{"compound": "Pt2SSeTe2", "space_group": "P3m1", "method": "optB88-vdW", "formation enthalpy [eV atom⁻¹]": -0.35}
{"compound": "tetragonal rubidium sodium bismuth chloride (Rb2NaBiCl6)", "space_group": "P4/mmm", "system": "under biaxial strain of +1% in the (001) plane", "method": "PET-OMAD-S+D3(BJ) (machine-learned potential)", "V/N [Å3/atom]": 31.3}